Calculated properties

Crystal	Symmetry	Method	Calculated bandgap energy [eV]
Mg(ClO4)2	P21/c	HSE	8.0